A (110) slab of Rh1 Ru1 Ti1 Zn1 (space group #216) (d_slab = 6.4 Å) was studied in r2SCAN, where its DOS within ~0.2 eV of EF equals 0.557 states/eV per atom.

Within PBEsol, a (10-10) slab of Ni3 Sr2 (space group #164) (d_slab = 3.5 Å) is found to have a DOS within ~0.2 eV of EF of 1.084 states/eV per atom, an electron spin polarization in an energy window around EF of -32.23 % and a max. atomic spin moment ms of 0.453 Bohr magnetons.

A (110) slab of Ge1 Ni1 Rh2 (space group #225) (d_slab = 6.2 Å) was studied in SOGGA, where its DOS within ~0.2 eV of EF equals 1.176 states/eV per atom, its electron spin polarization in an energy window around EF equals -36.33 % and its max. atomic spin moment ms equals 0.726 Bohr magnetons.

A (100) slab of Nb5 V1 (space group #12) (d_slab = 19.4 Å) was studied in r2SCAN, where its DOS within ~0.2 eV of EF equals 1.291 states/eV per atom.

The (10-10) surface of SrPtIn (space group P-62m) (19.7 Å film) was studied in SOGGA, where its DOS within ~0.2 eV of EF equals 0.554 states/eV per atom.

Within r2SCAN, a (001) slab of Cr1 Ga5 Ti6 (space group #71) (d_slab = 18.0 Å) is found to have a DOS within ~0.2 eV of EF of 0.901 states/eV per atom.

A (010) slab of Al2 C4 Ta1 Ti1 (space group #12) (d_slab = 7.7 Å) was studied in LDA, where its DOS within ~0.2 eV of EF equals 0.342 states/eV per atom.

A (001)-oriented film of Pt2 Rh1 (t ≈ 12 Å, outermost Pt atoms replaced with Ir) was studied in MGGAC, where its DOS within ~0.2 eV of EF equals 1.653 states/eV per atom.

A (001)-oriented film of Cr1 Ra1 S2 (~9 Å thick, indexed on the ordered crystal's axes, outermost S replaced by O) was studied in PBEsol, where its DOS within ~0.2 eV of EF equals 0.501 states/eV per atom and its electron spin polarization in an energy window around EF equals 37.88 %.

The (101) surface of Ca4AlSn3 (space group I4/mcm) (13.3 Å film) was studied in LDA, where its DOS within ~0.2 eV of EF equals 0.323 states/eV per atom.

Within MVS, Mo1 S3 Se1 Ta1 (space group #8) is found to have a DOS within ~0.2 eV of EF of 0.455 states/eV per atom.

Within PBEsol, a (001)-oriented film of In5 Ir2 (t ≈ 11 Å, outermost In atoms replaced with La) is found to have a DOS within ~0.2 eV of EF of 0.401 states/eV per atom.

Within r2SCAN, a (11-20) slab of C2 Cr4 P1 Zn1 (space group #187) (d_slab = 4.3 Å) is found to have a DOS within ~0.2 eV of EF of 0.432 states/eV per atom, an electron spin polarization in an energy window around EF of 3.44 % and a max. atomic spin moment ms of 1.587 Bohr magnetons.

Within AM05, a (010) slab of Ag2 Fe1 La5 (space group #55) (d_slab = 6.1 Å) (remark: doubtful) is found to have a DOS within ~0.2 eV of EF of 1.090 states/eV per atom.

A (010) slab of As4 Cu1 Ge3 (space group #31) (d_slab = 13.3 Å) was studied in r2SCAN, where its DOS within ~0.2 eV of EF equals 0.353 states/eV per atom.

Within r2SCAN, Ca2 Fe1 N2 (space group #12) (remark: not the ground state) is found to have a DOS within ~0.2 eV of EF of 0.207 states/eV per atom, an electron spin polarization in an energy window around EF of -46.67 % and a max. atomic spin moment ms of 1.723 Bohr magnetons.